Computed values

r2SCAN gives an In atom (bonded to 5 O; to 6 O without the defect; 2.47 Å from the defect) at an O vacancy (charge +2; the missing O was bonded to 2 In and 2 Zn; nearest metals Zn at 2.3 Å, In at 2.5 Å, In at 2.7 Å, Zn at 3.1 Å and Zn at 3.2 Å) in amorphous In-Zn oxide (In:Zn = 1:1) (remark: such values missed their lab check, which had only other elements; a learned potential made the glass) a ¹¹⁵In C_Q of -224 MHz and a η (EFG) of 0.15. HSE06 on r2SCAN geometries gives an In atom (bonded to 5 O; 2.68 Å from the defect) at interstitial H (charge -1; as H on metal; nearest metals Ga at 1.6 Å, In at 2.7 Å, Ga at 2.7 Å, Ga at 2.9 Å and Zn at 2.9 Å) in a-InGaZnO₄ (low density, 5.24 g/cc) (remark: such values missed their lab check, which had only other elements; a learned potential made the glass; usually not the lowest form at this charge) a ¹¹⁵In C_Q of -402 MHz. LAK on r2SCAN geometries gives an In atom (bonded to 6 O; 2.68 Å from the defect) at interstitial H (charge -1; as H on metal; nearest metals Ga at 1.8 Å, In at 2.0 Å, In at 2.7 Å, In at 3.1 Å and In at 3.4 Å) in a-InGaO (In:Ga = 1:1) (remark: such values missed their lab check, which had only other elements; a learned potential made the glass; usually not the lowest form at this charge; includes a lasting rearrangement of the glass) a ¹¹⁵In C_Q of -172 MHz. r2SCAN gives an In atom (bonded to 4 O at 2.00 to 2.11 Å) (the higher in coupling of 2 such) in amorphous 2:1:2 indium-gallium-zinc oxide (defect-free, quenched sample 1) (remark: such values missed their lab check, which had only other elements; a learned potential made the glass) a ¹¹⁵In C_Q of -190 MHz and a η (EFG) of 0.79. HSE06 on r2SCAN geometries predicts that an In atom (bonded to 5 O; 3.74 Å from the defect) at an O vacancy holding one H (charge -1; as H on metal; the missing O was bonded to 2 In and 1 Zn; nearest metals Ga at 1.1 Å, Zn at 1.8 Å, Zn at 2.0 Å, In at 3.3 Å and Zn at 3.4 Å) in amorphous In-Ga-Zn oxide (In:Ga:Zn = 3:1:1) (remark: such values missed their lab check, which had only other elements; a learned potential made the glass; it may ionize in a larger cell; metals trap two of the electrons, and in HSE06 such forms are almost never as stable as charge +1) has a ¹¹⁵In C_Q of 322 MHz. LAK on r2SCAN geometries predicts that an In atom (bonded to 6 O; 3.69 Å from the defect) at an O vacancy holding one H (charge +1; as H on metal; the missing O was bonded to 3 In and 1 Zn; nearest metals Zn at 2.0 Å, In at 2.2 Å, In at 2.5 Å, In at 2.5 Å and In at 3.6 Å) in amorphous 3:1:2 indium-gallium-zinc oxide (remark: such values missed their lab check, which had only other elements; a learned potential made the glass) has a ¹¹⁵In C_Q of 113 MHz. LAK on r2SCAN geometries predicts that an In atom (bonded to 5 O; 3.18 Å from the defect) at an O vacancy holding two H (charge 0; as two H on metals; the missing O was bonded to 1 In and 3 Zn; nearest metals Zn at 1.9 Å, Zn at 2.1 Å, Zn at 2.2 Å, In at 2.3 Å and Zn at 3.0 Å) in amorphous In-Zn oxide (In:Zn = 1:3) (remark: such values missed their lab check, which had only other elements; a learned potential made the glass) has a ¹¹⁵In C_Q of 285 MHz. r2SCAN predicts that an In atom (bonded to 6 O at 2.08 to 2.32 Å) in a-InGaO (In:Ga = 3:1) (defect-free, quenched sample 4) (remark: such values missed their lab check, which had only other elements; a learned potential made the glass) has a ¹¹⁵In C_Q of -160 MHz and a η (EFG) of 0.39. HSE06 on r2SCAN geometries gives an In atom (bonded to 6 O at 2.12 to 2.33 Å) in amorphous 4:1:1 indium-gallium-zinc oxide (defect-free, quenched sample 2) (remark: such values missed their lab check, which had only other elements; a learned potential made the glass) a ¹¹⁵In C_Q of 152 MHz. LAK on r2SCAN geometries predicts that an In atom (bonded to 6 O at 2.07 to 2.40 Å) in amorphous 2:1:1 indium-gallium-zinc oxide (defect-free, quenched sample 7) (remark: such values missed their lab check, which had only other elements; a learned potential made the glass) has a ¹¹⁵In C_Q of -216 MHz. HSE06 on r2SCAN geometries predicts that an In atom (bonded to 6 O; 3.67 Å from the defect) at interstitial H (charge -1; as a hydroxyl; nearest metals In at 2.2 Å, In at 2.4 Å, In at 2.5 Å, In at 3.0 Å and In at 3.4 Å) in amorphous-phase In₂O₃ (remark: such values missed their lab check, which had only other elements; a learned potential made the glass; it may ionize in a larger cell; metals trap two of the electrons, and in HSE06 such forms are almost never as stable as charge +1) has a ¹¹⁵In C_Q of -197 MHz. LAK on r2SCAN geometries predicts that an In atom (with a share of the trapped electrons; neighbours O at 2.15, 2.17 and 2.18 Å; nearest metal Zn at 2.67 Å; 4.34 Å from the defect) at interstitial H (charge -1; as a hydroxyl; nearest metals In at 2.6 Å, In at 2.7 Å, In at 2.7 Å, Zn at 2.8 Å and Ga at 2.9 Å) in amorphous 5:1:6 indium-gallium-zinc oxide (remark: such values missed their lab check, which had only other elements; a learned potential made the glass; metals trap two of the electrons, and in HSE06 such forms are almost never as stable as charge +1; includes a lasting rearrangement of the glass) has a ¹¹⁵In C_Q of 374 MHz and a η (EFG) of 0.86. r2SCAN gives an In atom (bonded to 6 O at 2.12 to 2.21 Å) in amorphous 5:1:3 indium-gallium-zinc oxide (defect-free, quenched sample 1) (remark: such values missed their lab check, which had only other elements; a learned potential made the glass) a ¹¹⁵In C_Q of -168 MHz and a η (EFG) of 0.49. r2SCAN with semicore states predicts that an In atom (bonded to 5 O at 2.09 to 2.19 Å) in amorphous In-Zn oxide (In:Zn = 2:1) (defect-free, quenched sample 1) (remark: such values missed their lab check, which had only other elements; a learned potential made the glass; the sign means little, as η is near 1) has a ¹¹⁵In C_Q of -263 MHz. LAK on r2SCAN geometries predicts that an In atom (bonded to 5 O; 3.12 Å from the defect) at interstitial H (charge -1; as H on metal; nearest metals In at 1.7 Å, In at 3.1 Å, In at 3.2 Å, Ga at 3.4 Å and Ga at 3.5 Å) in amorphous 2:2:1 indium-gallium-zinc oxide (remark: such values missed their lab check, which had only other elements; a learned potential made the glass; usually not the lowest form at this charge; includes a lasting rearrangement of the glass) has a ¹¹⁵In C_Q of -243 MHz. HSE06 on r2SCAN geometries gives an In atom (bonded to 6 O; 3.91 Å from the defect) (the lower in coupling of 2 such) at an O vacancy holding two H (charge 0; as two H on metals; the missing O was bonded to 4 In and 1 Zn; nearest metals Zn at 1.7 Å, In at 2.4 Å, In at 2.6 Å, In at 2.7 Å and In at 2.7 Å) in a-InZnO (In:Zn = 5:1) (remark: such values missed their lab check, which had only other elements; a learned potential made the glass) a ¹¹⁵In C_Q of -249 MHz. r2SCAN predicts that an In atom (bonded to 5 O; 3.96 Å from the defect) at an O vacancy (charge 0; the missing O was bonded to 1 In, 1 Ga and 1 Zn; nearest metals Ga at 1.6 Å, Zn at 1.7 Å, In at 2.3 Å, In at 3.0 Å and Zn at 3.1 Å) in amorphous In-Ga-Zn oxide (In:Ga:Zn = 4:2:3) (remark: such values missed their lab check, which had only other elements; a learned potential made the glass) has a ¹¹⁵In C_Q of -228 MHz and a η (EFG) of 0.34. r2SCAN gives an In atom (bonded to 5 O; 2.76 Å from the defect) at interstitial H (charge -1; as a hydroxyl; nearest metals Ga at 2.5 Å, Ga at 2.7 Å, In at 2.8 Å, In at 3.0 Å and Ga at 3.2 Å) in amorphous 2:3:1 indium-gallium-zinc oxide (remark: such values missed their lab check, which had only other elements; a learned potential made the glass; it may ionize in a larger cell; metals trap two of the electrons, and in HSE06 such forms are almost never as stable as charge +1; the sign means little, as η is near 1) a ¹¹⁵In C_Q of -96 MHz and a η (EFG) of 0.92. r2SCAN gives an In atom (bonded to 5 O and 1 H; to 6 O without the defect; 2.15 Å from the defect) at interstitial H (charge -1; as H on metal; nearest metals In at 1.8 Å, In at 2.1 Å, In at 2.9 Å, In at 2.9 Å and In at 3.2 Å) in amorphous 10:1:1 indium-gallium-zinc oxide (remark: such values missed their lab check, which had only other elements; a learned potential made the glass; usually not the lowest form at this charge) a ¹¹⁵In C_Q of 176 MHz and a η (EFG) of 0.75. HSE06 on r2SCAN geometries predicts that an In atom (bonded to 5 O; to 6 O without the defect; 3.33 Å from the defect) at interstitial H (charge -1; as H on metal; nearest metals Zn at 1.6 Å, Zn at 1.8 Å, Zn at 2.3 Å, Zn at 3.1 Å and In at 3.3 Å) in a-InZnO (In:Zn = 1:2) (remark: such values missed their lab check, which had only other elements; a learned potential made the glass; usually not the lowest form at this charge; includes a lasting rearrangement of the glass) has a ¹¹⁵In C_Q of 96 MHz. HSE06 on r2SCAN geometries predicts that an In atom (bonded to 5 O at 2.08 to 2.16 Å) in amorphous 1:3:2 indium-gallium-zinc oxide (defect-free, quenched sample 7) (remark: such values missed their lab check, which had only other elements; a learned potential made the glass) has a ¹¹⁵In C_Q of 274 MHz.